Q: What does GGA-PBEsol give for Ti3Mo5 [P4/mmm] (-1.2% biaxial strain in the (110) plane)?
A: The DOS within ~0.2 eV of EF is 1.010 states/eV per atom, the energy difference ΔE with respect to the unstrained lattice is 3.754 meV per atom and the average of the two in-plane principal stresses (tension taken as positive) is -3.271 GPa.